Simulation summary

Q: What does r²SCAN0 give for a neutral Y-on-Ga antisite (site 2 of 2) in YSc2GaN4 (R3m) (48-atom cell)?
A: The calculated widest gap near the Fermi level is 2.156 eV and the calculated gap between filled and empty levels is 2.156 eV.

Q: What does DFT-r2SCAN give for In5SnSbAs2Te (P1)?
A: The energy of formation is -0.28 eV/atom.

Task: estimate the mTASK result for a neutral Te vacancy (site 5 of 6) in a sheet of Bi5SbSe3Te6 (30-atom cell) (remark: doubtful).
Answer: electron affinity 4.00 eV

Q: What does DFT-r2SCAN give for HfZr3SiN2 (C2)?
A: The lattice constant a is 6.895 Å, the lattice constant b is 9.622 Å, the lattice constant c is 4.884 Å, the density is 7.384 g/cm³, the mean distance to the nearest neighbour is 2.223 Å and the mean distance from Si to its 6 nearest neighbours is 2.492 Å.

Q: What does DFT-HSE06 give for a neutral interstitial Xe atom (Xe_i) in Ca2Y3S6 (No. 12) (33-atom cell)?
A: The density of states within about 0.4 eV of the Fermi level is 0.205 states/eV per atom.

Q: What does vdW-DF-cx give for the (010) surface of SrRh2Ga2 (Fddd) (10.5 Å film)?
A: The work function is 3.59 eV.

Q: What does DFT-PBEsol give for BaPtGa3 (No. 107)?
A: The elastic constant C33 is 118.7 GPa, the elastic constant C44 is 37.88 GPa, the Poisson's ratio (Hill average) is 0.310, the longitudinal speed of sound in a polycrystal is 3.685 km/s, the transverse speed of sound in a polycrystal is 1.932 km/s and the elastic Debye temperature is 232.3 K.

Task: estimate the MACE-MPA-0 (machine-learned potential) result for Au3InGaSb (No. 11).
Answer: volume 21.3 Å³/atom